Calculated properties

Q: What does PBEsol give for a single Zr adatom on 1L-MoS2 (remark: the same calculation in r2SCAN+rVV10 missed its lab check on barriers; the adatom is metastable, as it's lower once it enters or rearranges the surface; it may sink or react before it hops; assumes that the spin changes freely along the path)?
A: The minimum activation energy for surface diffusion by hopping is 0.667 eV.

Task: estimate the PBEsol result for the band of the umbrella of SiH3 bonded to Ge (2 modes per cell) at the reacting site after the step Si2H6(g) → SiH3* + SiH3* (at the two atoms of one dimer (bare Ge and bare Ge)) on Si(001)-2×1 with adsorbed H on all spectator sites (supercell cross-section 2.4 nm²) (remark: not checked against measurements; the product may have lower forms).
Answer: IR intensity per cell with the field normal to the surface 190 km/mol

Task: estimate the r²SCAN result for the asymmetric 52.2° grain boundary (5 -11 3)/(-5 -9 7) (Σ31) in fcc Cu (remark: not checked against measurements).
Answer: grain boundary energy 0.79 J m⁻²

Q: What does RPBE on rescaled r²SCAN geometries give for a freestanding NW (wire axis ∥ [100], D = 0.62 nm) of orthorhombic iridium monosilicide (space group No. 62) (12 atoms/cell, cell formula Ir6Si6, 300 K, I ∥ wire axis) (remark: not checked against measurements; functionals differ widely on its moments)?
A: The G_ball (ΔEF = -0.2 eV) is 2.58 G₀, the G_ball (ΔEF = -0.1 eV) is 3.22 G₀, the G_ball (ΔEF = +0.1 eV) is 2.26 G₀ and the G_ball (ΔEF = +0.2 eV) is 1.94 G₀.

Task: estimate the HSE06 on r²SCAN geometries result for Mn on Ga's site at the threading mixed (a+c) dislocation in GaN (space group P63mc) (Burgers vector 1/3⟨11-23⟩, line along [0001], glide plane (1-100), lowest core structure found, one defect per 10.4 Å of line) (remark: the same calculation in r2SCAN missed its lab check in Si; may not be converged with the cell's size; the clean core glided as it trapped holes).
Answer: Eb to the dislocation (Eb > 0 attractive), EF − E_VBM = 1 eV 1.91 eV and Eb to the dislocation (Eb > 0 attractive), EF − E_VBM = 2.79 eV 1.27 eV

Task: estimate the scalar-relativistic Hartree-Fock result for the isolated neutral Ga–Pb diatomic system (lowest-lying state found, measured from the free-atom dissociation limit) (remark: not checked against measurements).
Answer: pair potential V(r) at r = 0.8 Å 558.6 eV, pair potential V(r) at r = 0.9 Å 347.5 eV and pair potential V(r) at r = 1 Å 218.1 eV

Q: What does r²SCAN give for an O atom (bonded to 1 In, 1 Ga and 1 Zn at 1.82 to 2.10 Å) in amorphous In-Ga-Zn-O (In:Ga:Zn = 1:1:2) (pristine, quenched model 2) (remark: such values missed their lab check; a learned potential made the glass)?
A: The oxygen-17 quadrupolar coupling C_Q is 4.74 MHz and the asymmetry parameter of the nuclear quadrupole interaction is 0.52.

Q: What does rev-vdW-DF2 give for CNC(CH3)NC adsorbed on Rh(111) precovered with 9.9 O per nm² (1.01 nm² cell) (remark: this method missed its lab check on clean surfaces; the layer rearranges into a higher form than its reference, and a lower one may exist; the search may have missed a lower arrangement of the layer)?
A: The formation energy relative to CH4(g), NH3(g) and H2(g) is 6.40 eV and the adsorption energy difference from the bare surface (positive if weaker) is 1.77 eV.

Q: What does PBEsol give for the band of the symmetric N-H stretch of NH2 bonded to Si (one mode per cell) at the reacting site before the step N-MoF5* + N2H4 → N-MoF4(NHNH2)* + HF (earlier: MoF6 binds at N-H and loses F as HF; one surface proton had also moved) on β-phase Si3N4 (0001) surface with areal densities of 6.0 NH2/nm² and 6.0 NH/nm² (supercell cross-section 1.5 nm²)?
A: The average length of the stretching bonds is 1.022 Å.

Task: estimate the HSE06 on r²SCAN geometries result for a Ga atom (with a share of the trapped electrons; neighbours O at 1.84, 1.88 and 1.96 Å; nearest metal Zn at 2.66 Å; 1.52 Å from the defect) at an O vacancy (charge 0; the missing O was bonded to 1 In, 1 Ga and 2 Zn; nearest metals Ga at 1.5 Å, Zn at 1.7 Å, In at 2.3 Å, Zn at 2.6 Å and Zn at 3.3 Å) in InGaZnO4 with an amorphous structure (remark: such values missed their lab check; a learned potential made the glass).
Answer: ⁷¹Ga quadrupolar coupling constant C_Q 17.3 MHz and asymmetry parameter of the nuclear quadrupole interaction 0.20

Task: estimate the r²SCAN result for an In atom (neighbours O at 2.09, 2.14, 2.17, 2.18, 2.20 and 2.27 Å; nearest metal Zn at 3.03 Å; 4.89 Å from the defect) at an O vacancy (charge +1; the missing O was bonded to 1 In, 1 Ga and 1 Zn; nearest metals In at 1.9 Å, Zn at 2.0 Å, Ga at 2.7 Å, Zn at 3.4 Å and Ga at 3.5 Å) in amorphous In-Ga-Zn-O (In:Ga:Zn = 1:2:1) (remark: not checked against measurements; a learned potential made the glass; it may ionize in a larger cell; this method's Ga and In couplings were 30 to 70% too small in two measured radicals; the isotropic part lacks core polarization; this form is never the stable one in HSE06).
Answer: a_iso(¹¹⁵In) 101 MHz, principal value of A(¹¹⁵In) with the smallest magnitude 99.0 MHz, ¹¹⁵In A-tensor principal value (middle by absolute value) 99.0 MHz and ¹¹⁵In A-tensor principal value (largest by absolute value) 105 MHz

Q: What does B2GP-PLYP-D3(BJ)//ωB97X-D3(BJ) give for gas-phase dissociative attachment (e + HfCl3(NCO) → NCO + HfCl3⁻) (remark: not checked against measurements)?
A: The thermochemical threshold at 0 K is 4.29 eV.

Q: What does PBEsol give for (Y, P) co-doped rutile TiO2 with 1 Y and 1 P on Ti sites in 8 formula units (space group P1, lowest-energy configuration sampled, fully relaxed at zero pressure, a ≤ b in the parent rutile frame) (remark: not checked against measurements; undoped rutile TiO2 comes out much too soft; includes local shifts around the defects)?
A: The mean Ti polar displacement along the a axis is 0.064 Å, the mean polar off-centring of titanium along the b axis is 0.014 Å and the mean polar off-centring of titanium along the c axis is 0.102 Å.

Q: What does LAK on r²SCAN geometries give for an O atom (bonded to 2 In and 1 Ga; to 2 In, 1 Ga and 1 Zn without the defect; 3.13 Å from the defect) at an O vacancy (charge +2; the missing O was bonded to 3 In; nearest metals In at 2.4 Å, In at 2.6 Å, In at 2.9 Å, In at 2.9 Å and Zn at 3.2 Å) in amorphous In-Ga-Zn-O (In:Ga:Zn = 10:1:1) (remark: such values missed their lab check; a learned potential made the glass; the sign means little, as η is near 1)?
A: The oxygen-17 quadrupolar coupling C_Q is 4.23 MHz.

Task: estimate the transition-state theory on rev-vdW-DF2//r²SCAN+rVV10 result for the reaction [C2H3O2]* + Ru(acac)3 → acac* + [C2H3O2]Ru(acac)2 (Ru(acac)3 = tris(acetylacetonato)ruthenium) at a full inhibitor layer of acetic acid (bound by AcOH + OH* → C2H3O2* + H2O; 3.4 per nm²) on a-SiO2 with a surface OH coverage of 4.1 per nm² (lateral cell area 1.45 nm², under 10 Pa of gas) (remark: not checked against measurements; crowded by its periodic images; from a constrained structure, not a true saddle; one patch of a glass that a learned potential made; the slab has a lower form; with estimated vibrations).
Answer: log10 k_fwd (k_fwd in s⁻¹, adsorbed reactant) at 250 °C -13.5

Task: estimate the ωB97M-V//ωB97X-D3(BJ) result for dissociative ionization of gas-phase C3F3 by electron impact to give CFCCF⁺ + F + 2e⁻ (parent molecule: trifluoropropargyl radical) (remark: not checked against measurements).
Answer: thermochemical threshold at 0 K 13.60 eV

Q: What does r²SCAN + spin-orbit coupling give for orthorhombic Rh2Sb (space group No. 62) (r2SCAN-relaxed structure, b < a < c)?
A: The specific Sharvin conductance, (111) plane is 0.336 ×10¹⁵ S/m².

Task: estimate the r²SCAN result for (Nb, N)-codoped Hf0.5Zr0.5O2 in the antipolar Pbca structure (12.5% cation and 6.25% anion substitution, respectively) (cell and ions relaxed to zero stress, single Hf14Zr14Nb4O60N4 SQS cell) (remark: not checked against measurements).
Answer: total energy difference with respect to the polar Pca2_1 polymorph -2.5 meV per formula unit

Task: estimate the PBE0-D3(BJ)//ωB97X-D3(BJ) result for the gas-phase dissociative ionization e⁻ + Ga(OiPr)2 → Ga(OiPr) + OiPr⁺ (rearranged) + 2 e⁻ (remark: not checked against measurements).
Answer: thermochemical threshold at 0 K 7.21 eV

Task: estimate the PBEsol result for iron at the cobalt position (Fe_Co) in fluorite-type cobalt disilicide (space group No. 225) (remark: not checked against measurements).
Answer: change in defect formation energy at -1.5% volumetric strain under hydrostatic deformation 12 meV, change in defect formation energy at +1.5% volumetric strain under hydrostatic deformation -12 meV, formation energy shift under -2% in-plane biaxial strain on (001) 1 meV, formation energy shift under +2% in-plane biaxial strain on (001) -20 meV, strain-induced shift in formation energy, uniaxial stress along [100], ε = -1% 1 meV and strain-induced shift in formation energy, uniaxial stress along [100], ε = +1% -3 meV

Task: estimate the PBE0-D3(BJ)//ωB97X-D3(BJ) result for the gas-phase dissociative electron attachment e⁻ + HfF4(thf) → HfF4⁻ + THF (thf: tetrahydrofuran) (remark: not checked against measurements).
Answer: thermochemical threshold at 0 K 0.55 eV

Task: estimate the r²SCAN-D4//ωB97X-D3(BJ) result for electron-impact ion-pair formation from gas-phase ZrCl(NH2)2 giving Zr(NH2)2⁺ and Cl⁻ (remark: not checked against measurements).
Answer: thermochemical threshold at 0 K 7.90 eV

Task: estimate the r²SCAN result for interstitial C at the coincidence interface of B20 CoSi(001) with Ti(0001) (Γ = 1/1.15 atoms/nm², 6:15 interface supercell, twisted by 0°, Ti lattice strained 3.4% and -0.5%) (remark: not checked against measurements; an idealized interface, with no sites tried inside the Ti; the partner has distorted; the host has moments that may be an artifact; the interface was relaxed in a higher electronic state; a lower, rearranged form isn't counted; the conductor would break within itself first).
Answer: free-surface segregation energy from an interstitial site in bulk CoSi (negative if bound), solute on the CoSi fracture surface -2.76 eV

Q: What does HSE06-D3(BJ) on r²SCAN+rVV10 geometries give for a single Cl2 molecule on a free-standing nanoporous h-BN monolayer (one N and its three nearest neighbours removed, 6 pore-edge atoms substituted by O) (at the transition state for permeation)?
A: The computed Γ–Γ electronic gap with 68 membrane atoms per supercell is 4.22 eV.

Q: What does HSE06 give for F on C's site next to a vacancy of Si in 4H-SiC (space group P63mc) (on the hexagonal site of C and the quasi-cubic site of Si, net spin 0 μB at charge -1 and 1 μB at charge -2, in a metastable form at charge -2) (remark: such values missed their lab check)?
A: The emission bandwidth at 0 K for hole capture by a center of charge -2 is 0.46 eV.

Q: What does HSE06-D3//r²SCAN+rVV10 give for SiH2(NMe2)2 adsorbed on hydroxylated monoclinic HfO2(-111), with 2.3 terminal OH and 2.3 bridging OH per nm² (coverage 0.76 per nm², intact) (remark: not checked against measurements; a bond of the surface opens)?
A: The binding energy to the surface (negative if bound) is -1.73 eV.

Q: What does rev-vdW-DF2 give for gaseous WF6 (from the crystal with space group Pnma, 4 formula units per primitive cell)?
A: The electric dipole moment is 0.00 D, the lowest harmonic vibrational wavenumber is 131 1/cm and the W-F bond length (avg.) is 1.863 Å.

Q: What does PBEsol (partly with r²SCAN force constants) + T-matrix and Boltzmann transport give for nitrogen at the arsenic position (N_As) in zinc-blende indium monoarsenide (charge-neutral) (remark: the same calculation in r2SCAN missed its lab check; the host's gap nearly or wholly closes in this functional)?
A: The lattice thermal conductivity κL (300 K, 1e17 defects/cm³) is 20.8 W m⁻¹ K⁻¹, the phonon thermal conductivity at 300 K and a defect density of 1 × 10¹⁸ cm⁻³ is 20.7 W m⁻¹ K⁻¹, the phonon thermal conductivity at 300 K and a defect density of 1 × 10¹⁹ cm⁻³ is 19.9 W m⁻¹ K⁻¹, the κ_latt(300 K) at a defect concentration of 1×10²⁰ cm⁻³ is 15.7 W m⁻¹ K⁻¹ and the kL (300 K, defect conc. 1e21 cm⁻³) is 8.69 W m⁻¹ K⁻¹.

Q: What does RPBE//rev-vdW-DF2 give for CH3CH(CH2)NCHCNCCH2 on Ni-terminated delta-Ni2Si(100) (axes b < a < c) (remark: the same calculation in rev-vdW-DF2 missed its lab check)?
A: The formation energy relative to CH4(g), NH3(g) and H2(g) is 11.23 eV.

Task: estimate the r²SCAN+rVV10 result for the reaction Si-N + NH3 → Si-NH2 + H-N of one molecule with one Si-N bond in a-SiOCN containing 11 at.% H (Si40O40N18C10H14 cell) (at one 1.73 Å bond picked as typical, with the attacked Si bonded to 2 O, 1 N and 1 C, and the leaving N to 3 Si at angles of 116° and 118° to the bond, before the molecule comes) (remark: the glass is a bond-switching model).
Answer: attacked-Si Bader charge 3.09 e and Bader charge of the leaving nitrogen -2.32 e

Task: estimate the LDA result for Sr-doped, O-deficient tetragonal HfO2 (P42/nmc) with Sr on 3.12% of cation sites and compensating vacancies on 1.56% of O sites (coherent with the (001) plane of the polar phase at -2% biaxial strain, in its own most stable orientation, one SQS supercell (Hf31SrO63)) (remark: the same calculation in r2SCAN+rVV10 missed its lab check; the tetragonal cell is distorted, and is tetragonal only on average; linear only in small fields).
Answer: mean static dielectric constant at fixed strain 32.3, static κ normal to the film at fixed strain, in-plane fourfold axis 41.7, lowest principal low-frequency permittivity at constant strain, electronic plus ionic 20.7, intermediate principal static dielectric constant (strain-clamped) 32.9 and greatest principal value of the static relative permittivity tensor at zero strain change 43.1

Task: estimate the ωB97M(2)//PBE0-D3(BJ) result for gaseous NiCl2(thf) (thf: tetrahydrofuran).
Answer: E(BS singlet) − E(triplet) 46.1 kJ/mol